Calculated properties

MgTiSe3 (R-3), on the lattice of MgSiSe3 by PBEsol+DMFT → largest long-lived d-shell local moment in the paramagnetic state 0.000 μ_B, largest instantaneous d-shell moment m_inst 1.450 μ_B
TiGaSi (Cmcm), +0.8% uniaxial strain along [010] by PBEsol+DMFT → largest long-lived d-shell local moment in the paramagnetic state 0.126 μ_B, largest instantaneous d-shell moment m_inst 1.637 μ_B, mass enhancement m*/m 1.125
Ni6AlAs (P4/mmm) by PBEsol+DMFT → largest long-lived d-shell local moment in the paramagnetic state 0.121 μ_B, largest instantaneous d-shell moment m_inst 1.004 μ_B, mass enhancement m*/m 1.592
HfNb2WN4 (Pmm2) by PBEsol+DMFT → largest long-lived d-shell local moment in the paramagnetic state 0.071 μ_B, largest instantaneous d-shell moment m_inst 1.569 μ_B, mass enhancement m*/m 1.048
Ti2SiAsTe2 (P-4m2) by PBEsol+DMFT → largest long-lived d-shell local moment in the paramagnetic state 0.110 μ_B, largest instantaneous d-shell moment m_inst 1.613 μ_B, mass enhancement m*/m 1.140
V6N (P-31m), on the lattice of Ti6N by PBEsol+DMFT → largest long-lived d-shell local moment in the paramagnetic state 0.667 μ_B, largest instantaneous d-shell moment m_inst 2.106 μ_B, mass enhancement m*/m 1.720
TiPtSi (F-43m), at 6 GPa by PBEsol+DMFT → largest long-lived d-shell local moment in the paramagnetic state 0.000 μ_B, largest instantaneous d-shell moment m_inst 1.576 μ_B
Pd4Cu3 (R3) by PBEsol+DMFT → largest long-lived d-shell local moment in the paramagnetic state 0.039 μ_B, largest instantaneous d-shell moment m_inst 0.618 μ_B, mass enhancement m*/m 1.049
TiW2 (I4/mmm) by PBEsol+DMFT → largest long-lived d-shell local moment in the paramagnetic state 0.093 μ_B, largest instantaneous d-shell moment m_inst 1.596 μ_B, mass enhancement m*/m 1.048
Mo2RhAl (Pmmm) by PBEsol+DMFT → largest long-lived d-shell local moment in the paramagnetic state 0.087 μ_B, largest instantaneous d-shell moment m_inst 1.756 μ_B, mass enhancement m*/m 1.134
HfTiNbN3 (I4mm), at 3 GPa by PBEsol+DMFT → largest long-lived d-shell local moment in the paramagnetic state 0.096 μ_B, largest instantaneous d-shell moment m_inst 1.601 μ_B, mass enhancement m*/m 1.139
Hf2Nb2CN3 (P4/mmm) by PBEsol+DMFT → largest long-lived d-shell local moment in the paramagnetic state 0.129 μ_B, largest instantaneous d-shell moment m_inst 1.625 μ_B, mass enhancement m*/m 1.089
Pb2FeWO6 (Fm-3m), on the lattice of Ba2FeWO6 by PBEsol+DMFT → largest long-lived d-shell local moment in the paramagnetic state 3.829 μ_B, largest instantaneous d-shell moment m_inst 3.860 μ_B
HfZrTiMnAl3 (P3m1) by PBEsol+DMFT → largest long-lived d-shell local moment in the paramagnetic state 2.195 μ_B, largest instantaneous d-shell moment m_inst 2.858 μ_B
Rh3PtGa2 (P2/m) by PBEsol+DMFT → largest long-lived d-shell local moment in the paramagnetic state 0.094 μ_B, largest instantaneous d-shell moment m_inst 1.226 μ_B, mass enhancement m*/m 1.126
Ba2TaMnO6 (Fm-3m) by PBEsol+DMFT (remark: not the ground state) → largest long-lived d-shell local moment in the paramagnetic state 3.890 μ_B, largest instantaneous d-shell moment m_inst 3.968 μ_B